Calculated properties

the potassium nickel titanium sulfide KNiTiS₃ (P2₁/m) was studied in r2SCAN meta-GGA, where its bulk modulus B equals 45 GPa.